Computed values

Q: What does r2SCAN molecular dynamics give for the recoil ejection of F from the surface of tungsten (110) (clean starting surface, added fluorine coverage 21.2 nm⁻²) (momentum imparted along the outward normal to the topmost atom, F, held to the surface by 1 F-W bond, 0.85 nm² surface cell at 0 K) (remark: not checked against measurements)?
A: The estimated outward translational energy of the desorbed F atom after a recoil of 6.779 eV is 0.22 eV and the estimated outward translational energy of the desorbed F atom after a recoil of 9.238 eV is 2.73 eV.

Task: estimate the r2SCAN molecular dynamics result for the recoil ejection of F from the surface of monoclinic ZrO2(-111), starting from the bare surface, with 2 F put in place of O at 0.8 per nm² (1.33 nm² slab at 0 K, F launched along the outward normal from 0.18 Å below the top atom, 2 bonds to substrate Zr) (remark: not checked against measurements).
Answer: estimated outward translational energy of the desorbed F atom after a recoil of 8.645 eV 0.52 eV and estimated outward translational energy of the desorbed F atom after a recoil of 10.39 eV 2.33 eV